DFT results

hexagonal CsSbF$_{6}$ in P6$_{3}$mc | PBE | net magnetic moment μ 0.0 μ_B/atom
orthorhombic ordered In$_{0.75}$Ga$_{0.25}$Br in Cmcm | r2SCAN+rVV10 | volumetric mass density 4.96 g/cm3 | ΔE vs. competing phases 27 meV/atom | E$_{coh}$ 2.81 eV/atom